Simulation summary

We ran optB88-vdW//rev-vdW-DF2 on cymene adsorbed on Ru(10-15) (cymene: p-cymene) (remark: the same calculation in rev-vdW-DF2 missed its lab check) and found that its chemisorption or physisorption energy (negative if bound) is -2.76 eV and its formation energy (reference species: CH4(g), H2(g)) is 5.78 eV.
When HfBr4 adsorbed on OH-terminated amorphous SiO2 (4.1 OH nm⁻²) (0.69 intact molecules per nm²) is calculated with ωB97M-V//r2SCAN+rVV10 (remark: the same calculation in r2SCAN+rVV10 missed its lab check; distant slab atoms move, so it may depend on the cell's size; one small patch, and a learned potential made the glass; the surface is metastable, as it has a lower form), the E_slab+ads − E_slab − E_ads,free is -1.42 eV.
We ran HSE06-D3//r2SCAN+rVV10 on CF3COOH on a Si(100)-(2×1) slab whose dimer atoms each carry one H (0.85 intact molecules per nm²) (remark: not checked against measurements; at best metastable, as a reacted form is lower in r2SCAN+rVV10) and found that its E_slab+ads − E_slab − E_ads,free is -0.33 eV.
We ran rev-vdW-DF2//r2SCAN+rVV10 on SiMe2Cl2 adsorbed on fluorinated α-Al2O3(0001), with 15.3 bridging F per nm² (0.73 intact molecules per nm²) (remark: not checked against measurements) and found that its E_slab+ads − E_slab − E_ads,free is -0.29 eV.